DFT results

formula; space group; case; method; remark; calculated band gap [eV]
orthorhombic CN; Pnnm; +0.8% equibiaxial strain in (010); r2SCAN; -; 4.06
rhombohedral ScIn3Se6; R3; -; HSE06; -; 1.25
monoclinic ordered SbSI0.75Cl0.25; Cm; using the Sb4Se4I3Cl cell parameters; evGW0@r2SCAN; -; 1.73
NaK2I3; C2/m; -; DD-r2SCANH+SOC; -; 6.09
rhombohedral Nb3VC2N2; R-3m; -; HSE06; -; 0.00
orthorhombic CuAsS; Pmn2_1; using the NiAsS cell parameters; BEEF-vdW; -; 0.00
trigonal TaNb2W3C3; P3m1; -; HSE06; -; 0.00
cubic Cs2NaAlF6; -; -; DD-r2SCANH; -; 12.47
rhombohedral Cu2SnSb; R-3m; -; r2SCAN; doubtful: it relaxed to a cell whose proportions differ from the given one's by over 8%; 0.00
hexagonal LaScIn4; P6/mmm; -; SOGGA11; -; 0.00
tetragonal Sr2Cu2MgO2Se2; I4/mmm; -; HSE06; -; 2.38
CsCuF5; C2/m; on the lattice of CsAgF5; HISS; -; 0.00